DFT results

Ta–O bond cleavage in TaO(OH)$_{2}$-OTaO(OH)$_{2}$ (Ta$_{2}$O$_{5}$ cluster model) by acetic acid in aqueous solution, 1 M etchant, 3 more waters treated explicitly, bond from the metal to the incoming group forms first / ωB97M-V/SMD//B3LYP-D4 (remark: this method missed its lab check; includes the metal's uptake of water; the metal may hold too few waters; forms with a further bridge, which can be much lower, were left out) / electronic energy of the third transition state (hydrogen transfer) with respect to the separated reactants: -127.4 kJ/mol